Calculated properties

With DFT-HSE06, we obtain for Pb4SeS3 [Pm-3m] (remark: doubtful: it includes the strain energy of another functional's geometry) an energy of mixing ΔE_mix (reference states: PbS and PbSe, both in space group Fm3̄m) of 9.068 meV atom⁻¹.